DFT results

| formula | space group | functional | D(E) averaged from about 0.2 eV below to about 0.2 eV above EF [states/eV per atom] | spin polarisation of the electronic states near the Fermi level [%] | largest single-site spin moment (m_max) [μB] |
|---|---|---|---|---|---|
| Fe2Pd | Cmmm | HISS | 0.325 | -44.74 | 3.505 |